Computed values

compound, symmetry, system, functional, result
hexagonal NbMoN₂, "P-6m2, #187", "(11-20) slab, 4.3 Å thick", DFT-PBEsol, ⟨dNN⟩ 2.077 angstrom; film thickness measured between the outermost atomic centers 2.756 angstrom; minimum nearest-neighbour distance 2.039 angstrom
NbMoSe4, Cm, "sheet, 2 layers", r2SCAN+D3(BJ), ⟨dNN⟩ 2.546 angstrom; thickness d from the bottommost to the topmost atom 9.727 angstrom; avg. interlayer spacing 6.366 angstrom